Simulation summary

| compound | space group | system | theory | surface energy [J/m²] |
|---|---|---|---|---|
| In3Al2As4Sb | Imm2 | (100) surface, 8.5 Å film | r²SCAN | 0.6 |